The reaction O-Ge(OMe)3* + Te(SiMe3)2 → O-Ge(OMe)2(Te(SiMe3))* + SiMe3(OMe) (ligand swap with a co-reactant; following O-H* + Ge(OMe)4 → O-Ge(OMe)3* + MeOH; the grafted Ge is bonded to one O of the surface) on α-cristobalite SiO2(101) surface with 4.9 single silanol groups/nm² (lateral cell size 1.63 nm²) was studied in HSE06-D3(BJ)//r²SCAN+rVV10 with a ωB97M-V cluster correction (remark: not checked against measurements; a higher saddle may lie on the way), where its transition-state energy above the adsorbed reactants equals 1.11 eV, its energy of the transition state with respect to the infinitely separated reactants equals 0.14 eV, its reverse activation barrier E_a,r with respect to the adsorbed products equals 1.86 eV and its effective barrier with desorption included (largest climb from any state to a later one along the reaction path) equals 1.11 eV.

The reaction P(SiH3)3(g) + Cl* → P(SiH3)2* + SiH3Cl(g) (exchange with a surface group; the two bonds swap partners) at a surface Sn atom next to Ge on Cl-covered Ge(001)-2×1 (2.56 nm² cell) was studied in HSE06-D3(BJ)//r²SCAN+rVV10 (remark: not checked against measurements), where its transition-state energy relative to the adsorbed state equals 0.72 eV, its TS energy vs. separated reactants equals -0.06 eV, its E_b,rev referenced to the adsorbed products equals 0.72 eV and its overall reaction barrier, maximum energy rise from any state to a subsequent state, including product desorption equals 0.72 eV.

Within HSE06-D3(BJ)//r²SCAN+rVV10, the reaction NH2* + H* → NH3(g) (recombinative desorption) at two neighbouring top atoms (In-NH2 and In-H) on otherwise H-covered InN(0001) (H on three top atoms in four, 1.30 nm² cell) (remark: r2SCAN+rVV10 missed its lab check on barriers; the surface rearranged as it relaxed) is found to have an activation energy barrier (E_a) of 1.38 eV.

Within r²SCAN+rVV10, the reaction N-WCl4* + NH3 + NH3 → N-WCl3(NH2)* + NH3·HCl (co-reactant's ligand exchange; following N-H* + WCl5 → N-WCl4* + HCl; the grafted W is bonded to one N of the surface; one surface proton has also moved) on β-Si3N4(0001) bearing 6.0 NH2 groups and 6.0 NH groups per nm² (lateral cell area of 1.50 nm²) (remark: this method missed its lab check on barriers) is found to have a transition-state energy relative to the adsorbed state of 1.12 eV, a TS energy vs. separated reactants of -0.26 eV and a barrier for the back reaction out of an intermediate of 0.58 eV.

The reaction OH* + N2H4 → NHNH2* + H2O (surface group's replacement) on hydroxylated In2O3 (bixbyite) (111), 3.4 bridging OH/nm^2 (lateral cell area of 1.78 nm²) was studied in HSE06-D3(BJ)//r²SCAN+rVV10 (remark: not checked against measurements; the barrier may be largely the molecule's release from another site), where its transition-state energy relative to the adsorbed state equals 0.79 eV, its TS energy vs. separated reactants equals -0.56 eV, its E_b,rev referenced to the adsorbed products equals 0.44 eV and its overall reaction barrier, maximum energy rise from any state to a subsequent state, including product desorption equals 1.00 eV.

The reaction O-H* + SiH3(NiPr2) → O-SiH3* + HNiPr2 (first ligand exchange) on hydroxylated anatase TiO2(001), with 4.7 terminal OH per nm² (1.28 nm² cell) was studied in RPBE//r²SCAN+rVV10 (remark: r2SCAN+rVV10 missed its lab check on barriers; a barrierless path may exist; a higher saddle may lie on the way; the saddle covers only a later part of the step), where its E_a (relative to the path's starting point) equals 0.11 eV, its TS energy vs. separated reactants equals 0.24 eV and its overall reaction barrier, maximum energy rise from any state to a subsequent state, including product desorption equals 0.24 eV.

Within HSE06-D3(BJ)//r²SCAN+rVV10, the reaction GeCl4(g) + H* → GeCl3* + HCl(g) (exchange with a surface group; the two bonds swap partners) at a surface Si atom on H/Si(111) (lateral cell area of 1.15 nm²) (remark: not checked against measurements) is found to have a transition-state energy relative to the adsorbed state of 2.23 eV, a TS energy vs. separated reactants of 1.80 eV, an E_b,rev referenced to the adsorbed products of 2.48 eV and an overall reaction barrier, maximum energy rise from any state to a subsequent state, including product desorption of 2.23 eV.

Within rev-vdW-DF2//r²SCAN+rVV10, the reaction B(CH3)3(g) → B(CH3)2* + CH3* (dissociative adsorption; the two halves go to the two atoms of one dimer) at whichever two nearby dimer atoms give the lowest path (bare Ge and bare Ge) on adsorbate-free Ge(001)-(2×1) (lateral cell area of 2.56 nm²) (remark: r2SCAN+rVV10 missed its lab check on barriers) is found to have a transition-state energy relative to the adsorbed state of 0.67 eV, a TS energy vs. separated reactants of 0.23 eV, a barrier for the reverse reaction of 1.09 eV and an overall kinetic barrier (largest cumulative energy climb between any state and a later one) of 0.67 eV.

The reaction Si2Cl6 → SiCl3* + SiCl3* (dissociative adsorption; SiCl3 = trichlorosilyl) on wurtzite-structured ZnO(10-10) with no adsorbates (lateral cell area of 1.34 nm²) was studied in r²SCAN+rVV10 (remark: this method missed its lab check on barriers), where its transition-state energy relative to the adsorbed state equals 0.32 eV, its TS energy vs. separated reactants equals -0.94 eV, its barrier for the reverse reaction equals 2.03 eV and its overall kinetic barrier (largest cumulative energy climb between any state and a later one) equals 0.32 eV.

Within rev-vdW-DF2//r²SCAN+rVV10, the etch step (*Ge)(*Si)SiH2 → the surface without it + SiH2(g) (SiH2 leaving; once the site has reacted with 1 H2) on Si0.5Ge0.5(100)-(2×1), with one H on each dimer atom (at the Si that starts bonded to H at 1.49, H at 1.49, Si at 2.35 and Ge at 2.39 Å, whose 2.39 Å bond breaks, whose 2.35 Å bond breaks, 1.22 nm² cell) (remark: r2SCAN+rVV10 missed its lab check on barriers; no saddle was found; one random arrangement of the alloy) is found to have an activation energy barrier of 4.24 eV.

Within rev-vdW-DF2//r²SCAN+rVV10, the reaction SiH4 → SiH3* + H* (dissociative adsorption) on bare monoclinic HfO2(-111) (lateral cell size 1.31 nm²) (remark: r2SCAN+rVV10 missed its lab check on barriers; a higher saddle may lie on the way) is found to have a transition-state energy above the adsorbed reactants of 0.18 eV, an energy of the transition state with respect to the infinitely separated reactants of -0.38 eV, an activation energy of the backward reaction of 0.19 eV and an overall kinetic barrier (largest E_later − E_earlier over all pairs of states) of 0.18 eV.

Within RPBE//r²SCAN+rVV10, the reaction SiH3* → SiH2* + H* (decomposition of an adsorbed fragment; the group's H moves to a surface As atom that is three or more bonds from its site, and its Si atom bonds to a surface Ga atom that is two bonds from its site) at a threefold atom at the trench's edge and the dimer atom that it bears (Ga-SiH3 and As-H) on otherwise bare β2(2×4)-reconstructed GaAs(001) surface (lateral cell area of 2.55 nm²) (remark: r2SCAN+rVV10 missed its lab check on barriers) is found to have an activation energy barrier (E_a) of 1.72 eV and a barrier for the reverse reaction of 0.71 eV.

Within RPBE//r²SCAN+rVV10, the etch step SF4(g) → F (on 3 Mo) + SF3 (near the surface, with no covalent bond to it) (SF4 breaking its S-F bond) on monolayer MoS2, with one top S in 16 missing (1.40 nm² cell) (remark: not checked against measurements; the path was followed in a higher electronic state) is found to have an intrinsic activation barrier (referenced to the adsorbed reactants) of 1.22 eV, an E_TS (relative to separated reactants) of 1.40 eV, a reverse activation barrier of 1.28 eV and an E_a,overall (largest value of later-state energy minus earlier-state energy) of 1.40 eV.

The etch step NF3(g) → F (on 1 In) + NF2 (on 1 As) (NF3 breaking its N-F bond) on bare In0.5Ga0.5As(110) (1.46 nm² cell) was studied in r²SCAN+rVV10 (remark: not checked against measurements; the alloy is an ordered stand-in), where its intrinsic activation barrier (referenced to the adsorbed reactants) equals 0.07 eV, its E_TS (relative to separated reactants) equals -0.16 eV, its reverse activation barrier equals 1.68 eV and its E_a,overall (largest value of later-state energy minus earlier-state energy) equals 0.07 eV.

The ligand transfer F* + SiHCl(CH3)2 → Cl* + SiHF(CH3)2, which hands Cl to a top Ga atom (originally bonded to 6 F) on GaF3(01-12) (6-fold coordinated site) (A = 2.01 nm² per surface cell) was studied in rev-vdW-DF2//r²SCAN+rVV10 (remark: r2SCAN+rVV10 missed its lab check on barriers; a lower path may exist), where its ΔE‡ relative to the adsorbed state equals 0.87 eV, its E_TS relative to the separated reactants equals -0.16 eV and its reverse barrier height referenced to the adsorbed products equals 1.52 eV.

The reaction PH3(g) → PH2* + H* (dissociative adsorption; PH2 goes to the In atom and H to the As atom) at a threefold atom at the trench's edge and the dimer atom that it bears (bare In and bare As) on clean β2(2×4) reconstruction of InAs(001) (lateral cell area of 2.96 nm²) was studied in HSE06-D3(BJ)//r²SCAN+rVV10 (remark: r2SCAN+rVV10 missed its lab check on barriers), where its transition-state energy relative to the adsorbed state equals 1.24 eV, its TS energy vs. separated reactants equals 0.45 eV and its barrier for the reverse reaction equals 1.21 eV.